First-principles data

## Pb2ZrTiO6 [R3m]
BLYP results
energy relative to the Cm structure: 13.47 meV/atom